compound	space group	case	theory	remark	substitution energy [eV]
monoclinic BaV3O8	P21/m, monoclinic	fluorine substitutional on oxygen (F_{O}) (site 3 of 6), on 1 of 32 sublattice sites	r2SCAN meta-GGA	-	0.37
triclinic Ga7AlN5As3	P1, triclinic	cadmium substitutional on gallium (Cd_{Ga}) (site 7 of 7), on 1 of 14 sublattice sites	SCAN+rVV10	doubtful: it includes the strain energy of another functional's geometry	-0.33
cubic Ag4TeO4S	P213, cubic	selenium substitutional on sulfur (Se_{S}), on 1 of 4 sublattice sites	r2SCAN meta-GGA	-	3.23
B20 CoSi	-	molybdenum substitutional on cobalt (Mo_{Co}), on 1 of 16 sublattice sites	OFR2	-	1.94